DFT results

r2SCAN on HSE06 geometries predicts that rhodium in an interstitial position (Rhᵢ) in monoclinic hafnium(IV) oxide (charge 0, spin 1/2, about C1 symmetry) (remark: this charge is never the stable one) has a summed spin population Σρ(Hf) of -0.02 electrons, a summed spin population Σρ(O) of 0.25 electrons and a summed spin population Σρ(Rh) of 0.77 electrons.